When P on Si's site next to Sn on Si's site in α-quartz SiO2 [P3221] (charge 0, spin 1/2, about C1 symmetry, nucleus: Sn with 4 O at 1.96 to 2.17 Å, part of the defect and with the most spin) is calculated with HSE06 hybrid DFT (remark: the isotropic part lacks core polarization), the isotropic component of the tin-119 hyperfine tensor is -16124 MHz and the anisotropic part (A∥ − a)/2 of the ¹¹⁹Sn hyperfine interaction is -213 MHz.
When a single Co adatom at a close-packed step of Ir(100) is calculated with RPBE (remark: the same calculation in r2SCAN+rVV10 missed its lab check on metal adatoms), the energy change on adsorbing a free atom at the step's foot (negative if bound) is -4.519 eV.
We ran PBEsol ΔSCF on r2SCAN+rVV10 geometries on a C atom (bonded to H and 3 C; one of 3 alike) of intact adsorbed Al(iBu)3 on hydroxylated α-Al2O3(0001) (15.3 bridging OH/nm²) (surface concentration Γ = 0.73 nm⁻²) (remark: not checked against measurements) and found that its core-level C 1s binding-energy shift (relative to C bonded to H and 3 C in gaseous Al(iBu)3) is -1.67 eV.
When La on Si's site near the interface of nitrided SiO2 on the polar faces of 4H-SiC (interface 1 of nitrided SiO2 on Si-face 4H-SiC (0001), 2.9 Å into the 4H-SiC) is calculated with TASK (remark: one site in one model; a metastable level in HSE06), the trap energy E_T − E_V for the +2/+1 transition, with E_V of 4H-SiC is 0.22 eV.
When gaseous Ru(NMe2)3 (name: tris(dimethylamido)ruthenium) is calculated with binary-encounter-Bethe (BEB) theory on G0W0 levels//ωB97X-D3(BJ) (remark: not checked against measurements), the peak total electron-impact ionisation cross-section is 35.0 Å² and the E(σ_max) for electron-impact ionization is 72 eV.
When the reaction Ti(N(CH3)2)2Cl2* → Ti(N(CH3)2)2Cl* + Cl* on Si-terminated C54-TiSi2(111) precovered with 8.8 Cl per nm² (periodic surface cell of 1.36 square nanometres) is calculated with rev-vdW-DF2 (remark: this method missed its lab check on clean surfaces' barriers; the barrier may be too high, as the path starts above the reactants' lowest state; the saddle has no imaginary mode on a rigid slab; the surface itself rearranges; counts from the reactant's rearranged layer; the top may be too high, as its layer is in a higher form than the reactant's; the search may have missed a lower arrangement of the layer; may include a further rebuilding of the surface; it binds differently on the clean surface), the ΔE_TS relative to the clean surface (gas-phase reference for both) is 2.10 eV.
We ran r2SCAN meta-GGA on a Ga atom (with a share of the trapped electrons; neighbours O at 1.81, 1.85 and 2.02 Å; nearest metal Ga at 2.40 Å; 1.7 Å from the defect) at an O vacancy with one H 2.3 Å away (charge -1; as H on metal; the missing O was bonded to 3 Ga; the metals nearest to the vacant site are Ga at 1.0 Å, Ga at 1.7 Å, Ga at 3.0 Å, Ga at 3.5 Å and Ga at 3.6 Å) in Ga2O3 in the amorphous phase (remark: such values missed their lab check; a learned potential made the glass; metals trap two of the electrons; includes a lasting rearrangement of the glass) and found that its gallium-71 quadrupolar coupling C_Q is 40.6 MHz and its quadrupole asymmetry parameter η is 0.25.
We ran PBEsol ΔSCF on r2SCAN+rVV10 geometries on a C atom (in C4F5; bonded to 2 F and C; one of 2 alike) of reacted hexafluorobutadiene (split into C4F5 (on Hf and O) and F (on Hf)) on fluorinated (001) surface of monoclinic HfO2 with a bridging F coverage of 7.6 nm⁻² (surface concentration Γ = 0.95 nm⁻²) (remark: not checked against measurements; one of several forms of this termination; the surface is metastable, as it has a lower form; other products may be lower) and found that its C 1s BE shift (reference: C attached to C and 2 F in C4F6 vapor) is -0.94 eV.
When Ti in an interstitial position (Ti_{i}) in alpha-GaN (charge +4, atom: N with 1 Ti at 1.82 Å and 3 Ga at 2.03 to 2.07 Å, 1.8 Å from the defect) is calculated with r2SCAN meta-GGA, the QTAIM atomic charge of N in the ground state is -1.47 e and the defect-induced change in the Bader charge on nitrogen is 0.14 e.
When an In atom (bonded to 6 O; 3.41 Å from the defect) at interstitial H (charge +1; as a hydroxyl; nearest metals Ga at 2.4 Å, Ga at 2.5 Å, Ga at 2.9 Å, Ga at 2.9 Å and In at 3.4 Å) in amorphous mixed oxide of indium, gallium and zinc in the atomic proportions 2:3:1 is calculated with r2SCAN meta-GGA (remark: not checked against measurements; a learned potential made the glass; without the cell's charged background, about 0.2 eV higher per unit of positive charge; with the core hole its sign may differ), the In 1s BE shift (initial state only) vs. mean In BE of the defect-free film is 0.22 eV and the initial-state chemical shift of the In 1s XPS binding energy from the same atom's defect-free value is 0.11 eV.
When a defect pair of a Zn-for-Al substitution and the N vacancy (Zn_{Al}–V_{N}) in wurtzite AlN (charge -1, spin 1/2, about Cs symmetry, nucleus: Al with 3 N at 1.90 to 1.94 Å, 3.11 Å from the atom with the most spin, mean of 2 alike) is calculated with DD-PBE0 on HSE06 geometries (remark: the isotropic part lacks core polarization), the ²⁷Al isotropic hyperfine coupling constant is 145 MHz and the ²⁷Al anisotropic hyperfine constant b (A∥ = a + 2b) is 15.3 MHz.
When the Al–N bond-breaking reaction of the AlN model cluster Al(OH)2(H2O)-NHAl(OH)2(H2O) with AcOH in water (pathway with the entering group first bound to the metal, at 1 M etchant with 3 more explicit waters) is calculated with r2SCAN-D4/SMD//B3LYP-D4 (remark: this method missed its lab check; includes the metal's uptake of water; the metal may hold too few waters; forms with a further bridge, which can be much lower, were left out), the ΔG(separated reactants → reactant complex) at 25 °C is -26.8 kJ/mol, the ΔG at 25 °C from the separated reactants to the first transition state (Al–O bond formation with hydrogen transfer) is -14.3 kJ/mol, the G_rel of the intermediate after coordination of a new non-water ligand to the metal and before bond cleavage (25 °C, reference: separated reactants) is -34.4 kJ/mol and the Gibbs energy ΔG of the post-reactive complex relative to the reactants at infinite separation (25 °C) is -85.6 kJ/mol.
We ran rev-vdW-DF2 on Al(CH3CH(CH2)CH3)2 adsorbed on Al-terminated NiAl(100) (remark: some starts fell apart, so it may be short-lived) and found that its Bader charge on the adsorbate (net) is -0.57 e, its ΔΦ_ads at an area of 1.0 nm² per adsorbate is -0.27 eV and its maximum harmonic vibrational wavenumber of the adsorbate is 3003 cm^-1.
When a suspended (001)-oriented film, 1.84 nm in thickness, of PdSi [No. 62] (24-atomic-layer slab, Si-terminated on both sides, unrelaxed spacing of 0.73 Å to the subsurface Pd layer) is calculated with r2SCAN meta-GGA (remark: this method missed its lab check on elements' work functions), the electron work function is 4.69 eV.
We ran HSE06 hybrid DFT on a defect pair of a Cl-for-C substitution and a Si-on-C antisite (Cl_{C}–Si_{C}) in 4H-SiC [No. 186] (4H polytype, charge +2, spin 1/2, on the hexagonal site of C and the quasi-cubic site of C, about Cs symmetry, nucleus: Si with 3 C at 1.84 Å, 1 Cl at 2.54 Å and 3 Si at 2.62 to 2.64 Å, with the most spin) (remark: the isotropic part lacks core polarization) and found that its smallest-magnitude principal value of the ²⁹Si hyperfine tensor is -96.8 MHz, its intermediate-magnitude principal value of the ²⁹Si hyperfine tensor is -96.8 MHz and its ²⁹Si HF tensor principal value A_ii (largest in magnitude) is -242 MHz.
We ran LC-ωPBE-D3(BJ)/SMD//B3LYP-D4 on OH⁻-induced cleavage of the Si-C bond of SiF3-C2H5 in water (cluster model of an as-deposited or plasma-treated low-k film) (extra explicit waters: 3, etchant: 1 M, mechanism: associative) (remark: this method missed its lab check; the change with temperature is unreliable) and found that its base-10 logarithm of the per-bond Eyring rate in s⁻¹ at 80 °C and an etchant concentration of 1 mol L⁻¹ is -8.3.